Simulation summary

The reaction O-H* + HfCp2Cl2 → O-Hf(C5H5)2Cl* + HCl (HfCp2Cl2 = dichlorobis(cyclopentadienyl)hafnium) at a full inhibitor layer of (dimethylamino)trimethylsilane (bound by SiMe3(NMe2) + H* → SiC3H9* + C2H7N; 2.8 per nm²) on amorphous SiO2 with 4.1 OH per nm² (1.45 nm² cell, gas at 10 Pa) was studied in transition-state theory on rev-vdW-DF2//r²SCAN+rVV10 (remark: not checked against measurements; a higher saddle may lie on the way; one patch of a glass that a learned potential made; the slab has a lower form; with estimated vibrations), where its log10 of the forward rate constant from the adsorbed state (s⁻¹) at 250 °C equals -20.7.

Within transition-state theory on ωB97M-V//r²SCAN+rVV10, the reaction BuCCH → C6H10* (in which the surface's Si-N bond parts; BuCCH = 1-hexyne) on non-crystalline Si3N4 with 4.3 surface NH2 and 4.3 surface NH per square nanometer (supercell area 1.16 nm², p_gas = 10 Pa) (remark: r2SCAN+rVV10 missed its lab check on sticking probabilities; its edge-sharing tetrahedra may be unusually reactive; one patch of a glass that a learned potential made; the slab has a lower form; with estimated vibrations) is found to have a log10 of the forward rate constant from the adsorbed state (s⁻¹) at 250 °C of -11.4.